First-principles data

When MnRhCl$_{6}$ in C2 (moments aligned in the same direction) is calculated with BEEF-vdW, the volume is 24.8 Å³ per atom.
When CoNi3Si4 in R3 is calculated with MACE-MPA-0 (machine-learned potential), the volume is 11.0 Å³ per atom.